DFT results

According to r²SCAN, Ru2OsIr3Be2 (space group P4/mmm) has a net magnetic moment μ of 0.00 Bohr magnetons per atom.

According to r²SCAN+D4, monoclinic BiI$_3$ (bismuth triiodide) (space group No. 12) has a net magnetic moment μ of 0.00 Bohr magnetons per atom.

At the r²SCAN level, tetragonal Na$_3$NbO$_4$ (sodium orthoniobate) (space group No. 121) (remark: without LO-TO splitting) shows a highest-frequency Γ mode without LO–TO splitting of 816 cm⁻¹.

According to r²SCAN, monoclinic Nb$_2$Zr$_3$Si$_3$C (space group No. 7) has a formation energy of -0.67 eV per atom.

At the HSE level, hexagonal MgK$_6$O$_4$ (space group No. 186) shows a calculated min. direct gap of 3.15 eV.

At the HSE06+D3 level, trigonal MgCaAsI (space group No. 156) shows an average volume per atom of 28.3 A^3/atom.

According to r²SCAN, trigonal GeNbS$_4$ (space group No. 164) has an average volume per atom of 20.5 A^3/atom.

At the r²SCAN+rVV10 level, Na4CuAgAs2 (space group Pmma) shows a crystal density of 4.00 g/cm³, an energy above the convex hull of competing phases of 9 meV atom⁻¹ and an atomization energy per atom of 2.68 eV per atom.